## amorphous InGaZnO₄ (a-InGaZnO₄), O atom (bonded to 2 Ga and 2 Zn; to 2 Ga and 1 Zn without the defect; 3.88 Å from the defect) at interstitial H (charge -1; as H on metal; nearest metals Ga at 1.6 Å, Zn at 2.0 Å, Ga at 2.8 Å, In at 3.0 Å and Ga at 3.3 Å)
r2SCAN results
remark: such values missed their lab check; a learned potential made the glass; usually not the lowest form at this charge; includes a lasting rearrangement of the glass; the sign means little, as η is near 1
¹⁷O QCC (C_Q): 2.32 MHz
asymmetry η_Q of the quadrupole coupling tensor: 0.90

## amorphous Si3N4 with 4.3 NH2 and 4.3 NH per nm², chlorotrimethylsilane adsorbed, 1.16 nm² cell
HSE06-D3(BJ)//r²SCAN+rVV10 results
remark: not checked against measurements; one patch of a glass that a learned potential made; the slab has a lower form
energy change on adsorption of the intact molecule (negative if bound): -0.66 eV

## SbH₃-adsorbed α-cristobalite SiO₂ (101) surface, 4.9 single silanol groups/nm², molecular adsorption, coverage 0.61 nm⁻²
r²SCAN+rVV10 results
minimum nonbonded Sb(ads)···O(surf) distance: 3.52 Å
largest Δd(Sb-H) on adsorption: 0.005 Å

## polar orthorhombic (Pca21) ZrO2 with Mn on 3.12% of the cation sites and compensating vacancies on 1.56% of the O sites, stress-free, one quasi-random Zr31MnO63 cell, uniform polarization reversal through the tetragonal structure
PBEsol results
remark: not checked against measurements
energy barrier to polarisation reversal, ΔE_b: 32.1 meV per formula unit
energy of the polarization-reversed state with respect to the starting state, for a fixed dopant arrangement: 8.4 meV per formula unit
half of the polarisation reversal 2P_s along the c-axis: 50.2 μC/cm2

## clean Pt(111), reaction SiMe2(NMe2)2 → SiMe2(NMe2)* + NMe2* (SiMe2(NMe2)2 = bis(dimethylamino)dimethylsilane), 1.07 nm² surface unit cell, gas-phase pressure of 10 Pa
transition-state theory on optB88-vdW//r²SCAN+rVV10 results
remark: r2SCAN+rVV10 missed its lab check on sticking probabilities; its electronic state is in doubt; with estimated vibrations
decadic logarithm of the rate coefficient in s⁻¹ for reaction out of the adsorbed state at 250 °C: 3.1

## Mg in place of Ga at the 180° domain wall on (10-10) in wurtzite GaN, the zigzag inversion boundary IDB*, charge -1, one defect per 197 Å² of wall, wall moving held flat
LDA on r²SCAN+rVV10 geometries results
remark: not checked against measurements; uncorrected for its images' field, which can attract the wall
barrier to the wall stepping through the defect in the more favourable direction: 6.464 eV
ΔE‡ of the domain-wall step through the defect, harder direction: 6.664 eV
highest overall energy barrier for domain-wall motion past the defect in the easier direction: 6.840 eV
largest overall uphill energy for the domain wall to get past the defect, harder of the two directions: 6.841 eV

## MgO [Fm-3m], B on Mg's site next to F on O's site, in its lowest form at each charge
HSE06 results
remark: the supercell may bias an open shell's anisotropy; not checked against measurements
ε(+1/0) − E_VBM at ΔV/V = -1.5% (hydrostatic): 5.662 eV
ε(+1/0) − E_VBM at ΔV/V = +1.5% (hydrostatic): 5.435 eV
charge transition level ε(+1/0) relative to the VBM at -2% biaxial strain in the (001) plane, most favorable defect orientation: 5.490 eV
charge transition level ε(+1/0) relative to the VBM at +2% biaxial strain in the (001) plane, most favorable defect orientation: 5.250 eV
(+1/0) charge transition level above the VBM at -1% strain under uniaxial stress along [110], most favorable defect orientation: 5.459 eV
(+1/0) charge transition level above the VBM at +1% strain under uniaxial stress along [110], most favorable defect orientation: 5.438 eV

## phosphosilicate glass with one P to eight Si (modelled as Si32P4O74), reaction Si-O + HCl → Si-Cl + H-O of one molecule with one Si-O bond, at one 1.63 Å bond picked for a low product, with the attacked Si bonded to 4 O, and the leaving O to 2 Si at an angle of 137° to the bond, before the molecule comes
r²SCAN+rVV10 results
remark: the glass is a bond-switching model
partial charge of the attacked silicon from Bader analysis: 3.26 e
net Bader charge on the departing O: -1.63 e